Simulation summary

compound & case & theory & min. N-Ir interatomic distance, d_min [Å] & N solute Bader net charge [e] & normal expansion relative to the clean grain boundary [Å] \\
\hline
N-decorated Σ5(001) twist GB in fcc-Ir & interstitial, 1.35 solute atoms per nm² & r²SCAN & 1.93 & -0.91 & 0.05 \\